Simulation summary

compound & symmetry & functional & mean atomic volume [Å3/atom] \\
\hline
ZnBeS2 & #160 & HSE06+D3 & 16.5 \\
AgCuHgSnSe4 & #82 & DFT-r2SCAN & 26.4 \\
HfGe & Immm & DFT-r2SCAN & 21.0 \\
DySbTe2Se & #166 & r²SCAN+rVV10 & 31.6 \\